PBE run on K₂AgLuCl₆ (#225) finished: E_form = -1.83 eV atom⁻¹
PBE+D3(BJ) run on BiSbSeTe₂ (#8) finished: E_form = -0.21 eV atom⁻¹
PET-OMat-S (machine-learned potential) run on BaRu₂ (#191) finished: E_form = 0.44 eV atom⁻¹
r2SCAN+rVV10 run on LaIr3Pb2 (P6/mmm) finished: E_form = -0.05 eV atom⁻¹
PET-OMat-S (machine-learned potential) run on K4HgP2 (R-3m) finished: E_form = -0.38 eV atom⁻¹
PBEsol run on Mn₅FeSn₂ (#38) finished: E_form = 0.08 eV atom⁻¹
LDA run on InB₃N₄ (#44) finished: E_form = -0.52 eV atom⁻¹
PBE run on rutile HfO₂ finished: E_form = -3.60 eV atom⁻¹; vs experiment: HfO2 (phase not stated): formation enthalpy = -266 kcal/mol (298 K)
PET-OMAD-S (machine-learned potential) run on SiMo₄Ge₇ (#6) finished: E_form = -0.28 eV atom⁻¹
PBEsol run on BaCaHf₂O₆ (#123) finished: E_form = -3.34 eV atom⁻¹
LDA run on La₂ScAlO₆ (#187) finished: E_form = -3.66 eV atom⁻¹
PBE run on Pb₃SnTi₂O₉ (#99) finished: E_form = -1.97 eV atom⁻¹
PBEsol run on LaHgGa (#187) finished: E_form = -0.61 eV atom⁻¹
PBE run on Co₅AgNi₄ (#156) (remark: doubtful: it includes the strain energy of another functional's geometry) finished: E_form = 0.14 eV atom⁻¹
PBE+U run on Zn₃BiFeO₆ (#8) finished: E_form = -1.67 eV atom⁻¹
PET-OMAD-S (machine-learned potential) run on YSc₂Al₃N₆ (#156) finished: E_form = -1.56 eV atom⁻¹
LDA run on ZrVSi₂ (#31) finished: E_form = -0.69 eV atom⁻¹
LAK run on orthorhombic PVO₄ (#63), FM ordering (remark: doubtful: it includes the strain energy of another functional's geometry) finished: E_form = -2.67 eV atom⁻¹
PBEsol run on Na5Cl4Br (I4/mmm) finished: E_form = -1.81 eV atom⁻¹
PBE run on Hf₂TiO₆ (#164) finished: E_form = -3.23 eV atom⁻¹
LDA run on VTiSi₂ (#65) (remark: doubtful: it includes the strain energy of another functional's geometry) finished: E_form = -0.46 eV atom⁻¹
RPBE run on Ta₂O₅ (#65), Cmmm symmetry prior to relaxation finished: E_form = -2.66 eV atom⁻¹; vs experiment: Ta2O5 (phase not stated): formation enthalpy = -486 kcal/mol (298 K)
PET-OMat-S (machine-learned potential) run on Fe2IrPdNi4 (Pmmm) finished: E_form = -0.02 eV atom⁻¹
PBEsol run on RbV₂O₅ (#59) finished: E_form = -2.43 eV atom⁻¹